Simulation summary

short-circuited TiN(111)/wz-Al0.67Sc0.33N(0001)/TiN(111) heterostructure with each electrode terminated by its Ti plane, thickness 8 cation planes, minority-cation zigzag chains, B1 TiN at the film's in-plane lattice, abrupt single-domain model, top electrode's interfacial metal atoms all swapped for Pt, P pointing up, toward the top interface by TASK on r2SCAN+rVV10 geometries (remark: not checked against measurements; the electrode is strained by up to 5.6%; an electrode reconstructed) => shift of the top interface's electron barrier from the unmodified interface's 0.68 eV
a shorted capacitor of polar (Pca21) Hf0.5Zr0.5O2 (001) between W(110) electrodes, 8 cation planes thick, ordered alloy, bcc W strained to fit the film, abrupt single-domain model, polarization counted from cubic fluorite, with Pt in place of the metal of the electrode's first plane at its top interface, polarized away from the top interface by LDA on r2SCAN+rVV10 geometries (remark: not checked against measurements; an electrode reconstructed) => shift of the top interface's electron barrier from the unmodified interface's 0.67 eV